* gas-phase reaction e + IrOCl2 → IrOCl + Cl⁺ + 2e: CCSD(T)//ωB97X-D3(BJ) (remark: not checked against measurements; some of this molecule's thresholds have a large triples correction; spin-contaminated) thermochemical reaction threshold ΔE(0 K) 15.66 eV
* gas-phase dissociative electron attachment e⁻ + ZnMe(SiMe3) → ZnMe⁻ + SiMe3: B2GP-PLYP-D3(BJ)//ωB97X-D3(BJ) (remark: not checked against measurements) thermochemical reaction threshold ΔE(0 K) 2.10 eV
* gas-phase dissociative electron attachment e⁻ + P(OMe)2 → P(OMe)⁻ + OCH3: ωB97M-V//ωB97X-D3(BJ) (remark: not checked against measurements) thermochemical reaction threshold ΔE(0 K) 2.92 eV
* gas-phase dissociative ionization e⁻ + ZnEt(NCO) → Zn(NCO)⁺ + C2H5 + 2 e⁻: CCSD(T)//ωB97X-D3(BJ) (remark: not checked against measurements) thermochemical reaction threshold ΔE(0 K) 12.07 eV
* gas-phase dissociative electron attachment e⁻ + TaCl(OMe) → TaCl + OCH3⁻: B2GP-PLYP-D3(BJ)//ωB97X-D3(BJ) (remark: not checked against measurements; a ground state's spin is unsure; spin-contaminated) thermochemical reaction threshold ΔE(0 K) 4.08 eV
* gas-phase dissociative electron attachment e⁻ + GaMe(OMe)2 → GaMe(OMe) + OCH3⁻: PBE0-D3(BJ)//ωB97X-D3(BJ) (remark: not checked against measurements) thermochemical reaction threshold ΔE(0 K) 2.26 eV
* gas-phase dipolar dissociation e⁻ + ZrCl → Zr⁺ + Cl⁻ + e⁻: r2SCAN-D4//ωB97X-D3(BJ) (remark: not checked against measurements; a ground state's spin is unsure; an atom's spin-orbit lowering may be too small) thermochemical reaction threshold ΔE(0 K) 7.87 eV
* gas-phase dissociative ionization e⁻ + FeCpH(CO)2 → FeCp(CO)2 + H⁺ + 2 e⁻: PBE0-D3(BJ)//ωB97X-D3(BJ) (remark: not checked against measurements) thermochemical reaction threshold ΔE(0 K) 16.11 eV
* CuH(g) + e⁻ → Cu(g) + H⁻(g): B2GP-PLYP-D3(BJ)//ωB97X-D3(BJ) (remark: not checked against measurements) thermochemical reaction threshold ΔE(0 K) 2.08 eV
* the gas-phase dissociative ionization e⁻ + PdO → Pd⁺ + O + 2 e⁻: ωB97M-V//ωB97X-D3(BJ) (remark: not checked against measurements; includes a large, rough spin-orbit shift) thermochemical reaction threshold ΔE(0 K) 10.43 eV
* gas-phase dissociative electron attachment e⁻ + GeCl3(OPh) → GeCl3⁻ + OPh: r2SCAN-D4//ωB97X-D3(BJ) (remark: not checked against measurements) thermochemical reaction threshold ΔE(0 K) -1.13 eV
* gas-phase dissociative electron attachment e⁻ + BCl(OtBu) → B(OtBu) + Cl⁻: ωB97M-V//ωB97X-D3(BJ) (remark: not checked against measurements) thermochemical reaction threshold ΔE(0 K) -0.58 eV
* dissociative attachment process e + GaCl2 → Cl⁻ + GaCl in the gas phase: CCSD(T)//ωB97X-D3(BJ) (remark: not checked against measurements) thermochemical reaction threshold ΔE(0 K) -1.57 eV
* dissociative attachment process e + MoCl4(OH) → Cl⁻ + MoCl3(OH) in the gas phase: r2SCAN-D4//ωB97X-D3(BJ) (remark: not checked against measurements) thermochemical reaction threshold ΔE(0 K) -1.08 eV
* dissociative attachment process e + InHFCl → F⁻ + InHCl in the gas phase: B2GP-PLYP-D3(BJ)//ωB97X-D3(BJ) (remark: not checked against measurements) thermochemical reaction threshold ΔE(0 K) 1.38 eV
* the gas-phase dissociative ionization e⁻ + BMe2I → BMeI⁺ + CH3 + 2 e⁻: ωB97M-V//ωB97X-D3(BJ) (remark: not checked against measurements) thermochemical reaction threshold ΔE(0 K) 10.93 eV
* dissociative attachment process e + COBr2 → Br⁻ + COBr in the gas phase: PBE0-D3(BJ)//ωB97X-D3(BJ) (remark: not checked against measurements) thermochemical reaction threshold ΔE(0 K) -0.76 eV
* gas-phase ion-pair formation e⁻ + CoCp(CO)2 → CoCp(CO)⁻ + CO⁺ + e⁻: B2GP-PLYP-D3(BJ)//ωB97X-D3(BJ) (remark: not checked against measurements; the double hybrid and the other functionals disagree) thermochemical reaction threshold ΔE(0 K) 16.25 eV
* gas-phase dissociative electron attachment e⁻ + GeEt3Cl → GeEt3⁻ + Cl: B2GP-PLYP-D3(BJ)//ωB97X-D3(BJ) (remark: not checked against measurements) thermochemical reaction threshold ΔE(0 K) 3.26 eV
* electron-induced heterolysis C2HF → CF⁺ + CH⁻ in the gas phase, parent molecule: fluoroacetylene: ωB97M-V//ωB97X-D3(BJ) (remark: not checked against measurements) thermochemical reaction threshold ΔE(0 K) 15.32 eV
* the gas-phase dissociative electron attachment e⁻ + Hf(MeCp)2Me(OMe) → Hf(MeCp)Me(OMe) + MeCp⁻: B2GP-PLYP-D3(BJ)//ωB97X-D3(BJ) (remark: not checked against measurements) thermochemical reaction threshold ΔE(0 K) 2.62 eV
* the gas-phase dissociative electron attachment e⁻ + SiF(NMe2) → SiF⁻ + NMe2: PBE0-D3(BJ)//ωB97X-D3(BJ) (remark: not checked against measurements) thermochemical reaction threshold ΔE(0 K) 3.08 eV
* gas-phase electron-impact dissociative ionization InBr3(C2H4) + e⁻ → C2H4⁺ + InBr3 + 2e⁻: ωB97M-V//ωB97X-D3(BJ) (remark: not checked against measurements) thermochemical reaction threshold ΔE(0 K) 10.76 eV
* reaction Si(CF3)Cl3(g) + e⁻ → SiCl3⁻(g) + CF3(g): ωB97M-V//ωB97X-D3(BJ) (remark: not checked against measurements) thermochemical reaction threshold ΔE(0 K) 0.69 eV
* gas-phase dissociative electron attachment e⁻ + ZnH(NMe2) → ZnH⁻ + NMe2: r2SCAN-D4//ωB97X-D3(BJ) (remark: not checked against measurements) thermochemical reaction threshold ΔE(0 K) 2.01 eV
* gas-phase dissociative electron attachment e⁻ + InH(NMe2) → In(NMe2)⁻ + H: ωB97M-V//ωB97X-D3(BJ) (remark: not checked against measurements) thermochemical reaction threshold ΔE(0 K) 0.99 eV
* the gas-phase dissociative ionization e⁻ + SnFI3 → SnI3 + F⁺ + 2 e⁻: ωB97M-V//ωB97X-D3(BJ) (remark: not checked against measurements) thermochemical reaction threshold ΔE(0 K) 21.90 eV
* the gas-phase dissociative ionization e⁻ + SnH2Ph → SnH2⁺ (as loosely held pieces) + Ph + 2 e⁻: B2GP-PLYP-D3(BJ)//ωB97X-D3(BJ) (remark: not checked against measurements) thermochemical reaction threshold ΔE(0 K) 9.85 eV
* gas-phase ion-pair dissociation e⁻ + PO2I → PO2⁻ + I⁺ + e⁻: B2GP-PLYP-D3(BJ)//ωB97X-D3(BJ) (remark: not checked against measurements) thermochemical reaction threshold ΔE(0 K) 9.10 eV
* reaction CuF(NH2)(g) + e⁻ → CuF⁺(g) + NH2(g) + 2e⁻: B2GP-PLYP-D3(BJ)//ωB97X-D3(BJ) (remark: not checked against measurements) thermochemical reaction threshold ΔE(0 K) 12.79 eV
* dissociative attachment process e + SeF6 → F⁻ + SeF5 in the gas phase: CCSD(T)//ωB97X-D3(BJ) (remark: not checked against measurements) thermochemical reaction threshold ΔE(0 K) 0.62 eV
* reaction MoCl2(CO)3(g) + e⁻ → MoCl2(CO)2⁺(g) + CO(g) + 2e⁻: B2GP-PLYP-D3(BJ)//ωB97X-D3(BJ) (remark: not checked against measurements; a ground state's spin is unsure) thermochemical reaction threshold ΔE(0 K) 9.44 eV